Hf2Ti3Al2C3 (R3m, no. 160), neutral hafnium vacancy (VHf) (6-fold site), 40-atom cell, μi = μi(pure element) by PET-MAD-S 1.6 (machine-learned potential) → defect formation enthalpy ΔHf 7.02 eV
Ca6Au5Cu (Cmmm, no. 65), neutral antisite calcium on the gold sublattice (CaAu) (site 1 of 3), 36-atom cell, μi = μi(pure element) by HSE06 (remark: doubtful: it includes the strain energy of another functional's geometry) → defect formation enthalpy ΔHf 2.20 eV
MgScZr2 (Pmm2, no. 25), neutral antisite magnesium on the zirconium sublattice (MgZr) (next to 4 Mg, 2 Sc and 6 Zr), 32-atom cell, μi = μi(pure element) by MACE-MPA-0 (machine-learned potential) → defect formation enthalpy ΔHf 0.06 eV
HfGeSi2O8 (Immm), neutral Si-on-Hf antisite, 48-atom cell, from the pure elements by SevenNet-0 (machine-learned potential) → defect formation enthalpy ΔHf 2.38 eV
MgIn2Po4 (I-4, no. 82), neutral antisite polonium on the magnesium sublattice (PoMg), 35-atom cell, μi = μi(pure element) by r2SCAN (remark: doubtful) → defect formation enthalpy ΔHf 3.36 eV
Sr2TiAlO6 (Fm-3m, no. 225), neutral oxygen vacancy (VO), 40-atom cell, μi = μi(pure element) by MS1 (remark: doubtful: it includes the strain energy of another functional's geometry) → defect formation enthalpy ΔHf 0.24 eV
PBr5 (Pbcm), neutral P vacancy, 48-atom cell, Br-rich by PBEsol → defect formation enthalpy ΔHf -0.53 eV
Mg3Si2 (P4/mbm, no. 127), neutral magnesium vacancy (VMg) (4-fold site), Si-rich environment, 40 atoms per supercell by PET-OMAD-S (machine-learned potential) → defect formation enthalpy ΔHf 0.99 eV
Au6AgSn5 (Pm, no. 6), neutral tin vacancy (VSn) (site 1 of 5), 24-atom cell, μi = μi(pure element) by r2SCAN → defect formation enthalpy ΔHf 0.87 eV
Cs2LaLuS4 (P-3m1, no. 164), neutral interstitial oxygen (O_i), 32-atom cell, μi = μi(pure element) by LDA (remark: doubtful: it includes the strain energy of another functional's geometry) → defect formation enthalpy ΔHf -1.63 eV
CrIr2Rh (Amm2), neutral Cr vacancy (site 1 of 2), 32-atom cell, from the pure elements by r2SCAN → defect formation enthalpy ΔHf 2.46 eV
Sc2InN3 (P2/m, no. 10), neutral indium vacancy (VIn), 24-atom cell, μi = μi(pure element) by PBEsol (remark: doubtful) → defect formation enthalpy ΔHf 4.93 eV
Mg2ScZn (P4mm, no. 99), neutral antisite magnesium on the zinc sublattice (MgZn), 32-atom cell, μi = μi(pure element) by r2SCAN → defect formation enthalpy ΔHf 0.68 eV
HfZr2Pd (P4/mmm, no. 123), neutral hafnium self-interstitial (Hf_i), 32-atom cell, μi = μi(pure element) by r2SCAN → defect formation enthalpy ΔHf 3.95 eV
GeSiC3 (Cm), neutral Si-on-Ge antisite (4-fold site), 30-atom cell, from the pure elements by vdW-DF3-opt2 (remark: doubtful: it includes the strain energy of another functional's geometry) → defect formation enthalpy ΔHf -0.91 eV
Ag2HgI4 (I-4), neutral Ag vacancy (site 2 of 2), 35-atom cell, from the pure elements by r2SCAN → defect formation enthalpy ΔHf 1.05 eV
ScIr2In (P4/mmm, no. 123), neutral iridium vacancy (VIr), 32-atom cell, μi = μi(pure element) by r2SCAN+SOC → defect formation enthalpy ΔHf 1.34 eV
Hf3Zr2S8Te2 (P-3m1, no. 164), neutral sulfur vacancy (VS) (site 1 of 4), 45-atom cell, μi = μi(pure element) by PET-OMat-S (machine-learned potential) (remark: doubtful: it includes the strain energy of another functional's geometry) → defect formation enthalpy ΔHf 3.15 eV
La4As3Se (P2/c, no. 13), neutral antisite arsenic on the selenium sublattice (AsSe), 32-atom cell, μi = μi(pure element) by HSE06 (remark: doubtful: it includes the strain energy of another functional's geometry) → defect formation enthalpy ΔHf 1.03 eV
Ti3TaAl8 (Amm2, no. 38), neutral titanium vacancy (VTi) (site 2 of 3), 36-atom cell, μi = μi(pure element) by SCAN (remark: doubtful: it includes the strain energy of another functional's geometry) → defect formation enthalpy ΔHf 2.27 eV
VMo2TaS8 (P3m1, no. 156), neutral antisite tantalum on the molybdenum sublattice (Ta_Mo) (site 2 of 2), 36-atom cell, μi = μi(pure element) by r2SCAN (remark: doubtful: it includes the strain energy of another functional's geometry) → defect formation enthalpy ΔHf -0.57 eV
W7Mo5 (Cmmm, no. 65), neutral antisite tungsten on the molybdenum sublattice (WMo) (site 3 of 3), W-rich environment, 24 atoms per supercell by PET-OMAD-S (machine-learned potential) → defect formation enthalpy ΔHf -0.01 eV
HfFeIr2Co2Ga2 (P-4m2, no. 115), neutral hafnium vacancy (VHf), 32-atom cell, μi = μi(pure element) by PBEsol → defect formation enthalpy ΔHf 3.91 eV
In7As5Sb2 (I-4m2, no. 119), neutral indium vacancy (VIn) (site 4 of 4), 28-atom cell, μi = μi(pure element) by PBEsol → defect formation enthalpy ΔHf 3.35 eV
La4Cu3S4O4 (Fmm2, no. 42), neutral copper vacancy (VCu) (site 1 of 2), 30-atom cell, μi = μi(pure element) by r2SCAN+D3(BJ) → defect formation enthalpy ΔHf 0.95 eV
FeCo3 (R-3m, no. 166), neutral cobalt vacancy (VCo) (next to 12 Co), Fe-rich environment, 36 atoms per supercell by r2SCAN → defect formation enthalpy ΔHf 1.93 eV
Hf5Fe2Au (I4/mcm, no. 140), neutral antisite iron on the gold sublattice (FeAu), 32-atom cell, μi = μi(pure element) by AM05 (remark: doubtful: it includes the strain energy of another functional's geometry) → defect formation enthalpy ΔHf 1.59 eV
Mg7In2Ga (P3m1, no. 156), neutral magnesium vacancy (VMg) (next to 4 In and 6 Mg), 70-atom cell, μi = μi(pure element) by BEEF-vdW (remark: doubtful: it includes the strain energy of another functional's geometry) → defect formation enthalpy ΔHf 0.15 eV
Mo2Re2S7Se (Pm, no. 6), neutral molybdenum vacancy (VMo) (next to 5 S and 1 Se), 24-atom cell, μi = μi(pure element) by rVV10 → defect formation enthalpy ΔHf 3.66 eV
Y4Al2O9 (P21/c), neutral Al vacancy (site 2 of 2), 60-atom cell, from the pure elements by WC (remark: doubtful: it includes the strain energy of another functional's geometry) → defect formation enthalpy ΔHf 11.95 eV
Fe2CoGe (P4/mmm, no. 123), neutral iron vacancy (VFe), 32-atom cell, μi = μi(pure element) by r2SCAN (remark: doubtful) → defect formation enthalpy ΔHf 1.03 eV
CsAg3Br6 (P1, no. 1), neutral bromine vacancy (VBr) (site 6 of 6), 30-atom cell, μi = μi(pure element) by r2SCAN → defect formation enthalpy ΔHf 0.49 eV